First-principles data

Formula & Symmetry & System & observed & Method & Remark & Result \\
\hline
Ga$_4$P$_3$N & P3m1, #156 & - & - & PET-OMAD-S (machine-learned potential) & - & volume 17.8 A^3/atom \\
TiHfS$_2$Se$_2$ & Pm, #6 & point defect P$_{S}$ (next to 2 Hf and 1 Ti), 1 of 8 replaced & - & PBE+D3(BJ) & - & density of states within about 0.4 eV of the Fermi energy 0.221 states/eV per atom \\
Ti$_2$Ge$_2$SeS & P4mm, #99 & - & - & DFT (LDA) & - & lattice parameter a 3.496 Å; lattice parameter c 7.627 Å \\
Li$_4$PH & I4$_1$/a, #88 & - & - & vdW-DF2 & - & C$_{33}$ 73.80 GPa; C$_{44}$ 24.95 GPa; Γ-point frequency of the computational cell's topmost phonon branch 910.1 cm-1; Poisson's ratio from the Hill-averaged bulk and shear moduli 0.230; isotropic aggregate V$_P$ 6.961 km/s; speed of sound (shear waves, polycrystal) 4.122 km/s \\
TiTaRu2 & P4/mmm & - & - & DFT-PBEsol & without LO-TO splitting & top zone-centre optical mode 276 cm-1 \\
Al$_2$InNP$_2$ & P3m1, #156 & (11$\bar{2}$0) face, d$_{slab}$ = 5.6 Å & - & HSEsol & - & E$_{vac}$ − E$_{VBM}$ 5.72 eV \\
SnGe$_2$Si$_9$ & Cm, #8 & - & - & LDA (VWN) & - & theoretical electronic band gap 0.32 eV \\
orthorhombic NiGe & Pnma & (001) surface, 11.5 Å film & - & RPBE & - & density of states within about 0.2 eV of the Fermi energy 0.464 states/eV per atom \\
Zr$_3$GeO$_8$ & I$\bar{4}$2m, #121 & - & a = 5.005, c = 10.55 Å (neutron diffraction) & DFT-PBE & - & lattice parameter a 5.048 Å; lattice parameter c 10.59 Å \\
ZnCdCa & Ima2, #46 & (010) face, d$_{slab}$ = 16.0 Å & - & DFT-PBE & - & mean nearest-neighbor separation 2.848 Å; distance between the top and bottom atomic planes of the slab 14.74 Å; separation of the closest pair of atoms 2.608 Å \\
Zn$_2$SiO$_4$ phase II & - & (110) face, d$_{slab}$ = 12.4 Å & - & rigid-ion Morse (force field) & - & E$_{surf}$ 1.41 J/m^2 \\
RuCoSi2 & - & (001) film, about 9 Å thick, with Ir for the outermost Ru & - & DFT (LDA) & - & work function φ 4.94 eV \\